First-principles data

crystal & space group & system & theory & remark & result \\
\hline
ScHSSe & Cmc2$_{1}$ & (010) in-plane biaxial strain of +2% & PET-MAD-S 1.6+D3(BJ) (machine-learned potential) & - & strain energy 5.548 meV per atom; mean in-plane stress σ$_{∥}$ (positive = tensile) 2.017 GPa \\
Pd$_{8}$AuGe$_{2}$ & C2/m & (001) in-plane biaxial strain of +1.5% & MACE-MPA-0 (machine-learned potential) & - & strain energy 3.492 meV per atom; mean in-plane stress σ$_{∥}$ (positive = tensile) 2.342 GPa \\
Hf$_{3}$ZrO$_{8}$ & Amm2 & (001) in-plane biaxial strain of +3% & r2SCAN & - & strain energy 35.79 meV per atom; mean in-plane stress σ$_{∥}$ (positive = tensile) 16.40 GPa \\
Nb$_{4}$VRh$_{5}$ & P4/mmm & +1.5% biaxial strain parallel to (001), zero out-of-plane strain & PBEsol & doubtful & strain energy 10.46 meV per atom \\
anticotunnite Mg$_{2}$Ge & - & (001) in-plane biaxial strain of +0.8% & CHGNet 0.3.0 (machine-learned potential) & - & strain energy 0.471 meV per atom; mean in-plane stress σ$_{∥}$ (positive = tensile) 0.448 GPa \\
zinc-blende CdSe & F-43m & +1.6% biaxial strain in the (110) plane & PET-OMAD-S (machine-learned potential) & - & strain energy 3.480 meV per atom; mean in-plane stress σ$_{∥}$ (positive = tensile) 1.230 GPa \\
Nb$_{4}$ZnC$_{2}$As & P$\bar{6}$m2 & (0001) in-plane biaxial strain of -0.75% & MACE-MPA-0 (machine-learned potential) & - & strain energy 1.305 meV per atom; mean in-plane stress σ$_{∥}$ (positive = tensile) -1.914 GPa \\
TiMnPdCd & Pmmm & (010) in-plane biaxial strain of +0.75% & PET-OMat-S (machine-learned potential) & doubtful: it relaxed to a cell whose proportions differ from the given one's by over 8% & strain energy 0.927 meV per atom; mean in-plane stress σ$_{∥}$ (positive = tensile) 1.201 GPa \\
Zr$_{3}$Ga$_{4}$ & Immm & (001) in-plane biaxial strain of +0.5% & MACE-MPA-0 (machine-learned potential) & - & strain energy 0.669 meV per atom; mean in-plane stress σ$_{∥}$ (positive = tensile) 1.128 GPa \\
Sc5CoGa4 & P4/mmm & -1% biaxial strain in the (001) plane & SevenNet-0 (machine-learned potential) & - & strain energy 0.424 meV per atom; mean in-plane stress σ$_{∥}$ (positive = tensile) -0.343 GPa \\
CaGe2O5 & P-1 & -0.75% biaxial strain in the (001) plane & rigid-ion Morse (force field) & doubtful & strain energy 1.062 meV per atom; mean in-plane stress σ$_{∥}$ (positive = tensile) -1.951 GPa \\
Cd$_{7}$STe$_{6}$ & R3m & (0001) in-plane biaxial strain of +0.5% & r2SCAN & - & strain energy 0.260 meV per atom; mean in-plane stress σ$_{∥}$ (positive = tensile) 0.363 GPa \\
wurtzite CdTe & P6$_{3}$mc & applied [0001]–[11$\bar{2}$0] shear of +1.5% & MACE-MPA-0 (machine-learned potential) & - & strain energy 0.257 meV per atom; τ 0.149 GPa \\
scheelite-type CaMoO$_{4}$ & - & (100) in-plane biaxial strain of +1.6% & SevenNet-0 (machine-learned potential) & - & strain energy 2.391 meV per atom; mean in-plane stress σ$_{∥}$ (positive = tensile) 1.725 GPa \\
TaNbRuCo3 & R3m & +2.4% biaxial strain in the (11-20) plane, other dimensions held & MACE-MPA-0 (machine-learned potential) & - & strain energy 24.16 meV per atom; mean in-plane stress σ$_{∥}$ (positive = tensile) 11.08 GPa \\
alpha-Ti & P6$_{3}$/mmc & applied [0001]–[11$\bar{2}$0] shear of +2.25% & PET-OMat-S (machine-learned potential) & - & strain energy 1.392 meV per atom; τ 0.919 GPa \\
GaB4As3PSb & P1 & -1% biaxial strain in the (100) plane & SevenNet-l3i5+D3(BJ) (machine-learned potential) & - & strain energy 2.104 meV per atom; mean in-plane stress σ$_{∥}$ (positive = tensile) -2.258 GPa \\
Hg$_{3}$BiI$_{3}$ & Pm & uniaxially strained by -4.5% along [010] & PBEsol & - & strain energy 4.287 meV per atom; uniaxial stress (tension positive) -0.657 GPa \\
gray As & R-3m & -2.4% biaxial strain in the (0001) plane & rev-vdW-DF2 & - & strain energy 10.57 meV per atom; mean in-plane stress σ$_{∥}$ (positive = tensile) -2.955 GPa \\
Rb2SbSeCl5 & I4mm & +2.25% shear strain between [110] and [001] & r2SCAN & - & strain energy 0.414 meV per atom; τ 0.195 GPa \\
Sc6AlGaO2 & Fmmm & -1.5% uniaxial strain along [010] & MACE-MPA-0 (machine-learned potential) & - & strain energy 1.577 meV per atom; uniaxial stress (tension positive) -1.968 GPa \\
SrGaSiH & P3m1 & +2.4% biaxial strain parallel to (10$\bar{1}$0), zero out-of-plane strain & r2SCAN & - & strain energy 8.584 meV per atom; mean in-plane stress σ$_{∥}$ (positive = tensile) 2.925 GPa \\
Ga7P4Sb3 & R3m & -1.5% biaxial strain in the (11-20) plane & PBEsol & - & strain energy 5.094 meV per atom; mean in-plane stress σ$_{∥}$ (positive = tensile) -2.188 GPa \\
Sr$_{3}$V$_{2}$O$_{8}$ & C2 & (001) in-plane biaxial strain of -1.6% & PET-OMAD-S+D3(BJ) (machine-learned potential) & - & strain energy 3.206 meV per atom; mean in-plane stress σ$_{∥}$ (positive = tensile) -2.450 GPa \\
FeCoPd$_{6}$ & P4/mmm & (001) in-plane biaxial strain of -1.5% & PBEsol & - & strain energy 4.237 meV per atom; mean in-plane stress σ$_{∥}$ (positive = tensile) -3.468 GPa \\
SrRhNiBiSb & P4/nmm & applied [100]–[001] shear of +2.25% & MACE-MPA-0 (machine-learned potential) & - & strain energy 0.751 meV per atom; τ 0.508 GPa \\
Fe$_{3}$Ir$_{2}$PdNi$_{6}$ & Pmm2 & +2.4% biaxial strain parallel to (001), zero out-of-plane strain & SevenNet-l3i5 (machine-learned potential) & - & strain energy 18.24 meV per atom; mean in-plane stress σ$_{∥}$ (positive = tensile) 9.574 GPa \\
RuNi$_{2}$Al$_{3}$ & P$\bar{3}$m1 & (11$\bar{2}$0) in-plane biaxial strain of -0.75% & MACE-MPA-0 (machine-learned potential) & - & strain energy 1.499 meV per atom; mean in-plane stress σ$_{∥}$ (positive = tensile) -2.575 GPa \\
cubic perovskite SrTiO$_{3}$ & - & applied [001]–[110] shear of +1.5% & LDA & - & strain energy 0.959 meV per atom; τ 1.778 GPa \\
ZrNbVN3 & Imm2 & -2.4% biaxial strain in the (001) plane, other dimensions held & MACE-MPA-0 (machine-learned potential) & - & strain energy 22.74 meV per atom; mean in-plane stress σ$_{∥}$ (positive = tensile) -15.09 GPa \\
A15 Cr$_{3}$Pt & Pm$\bar{3}$n & +2.25% biaxial strain parallel to (111), zero out-of-plane strain & PET-OMat-S (machine-learned potential) & - & strain energy 10.57 meV per atom; mean in-plane stress σ$_{∥}$ (positive = tensile) 5.460 GPa \\
MgCdZn$_{4}$O$_{6}$ & P3 & (0001) in-plane biaxial strain of +1.5% & PBEsol & - & strain energy 2.973 meV per atom; mean in-plane stress σ$_{∥}$ (positive = tensile) 2.638 GPa \\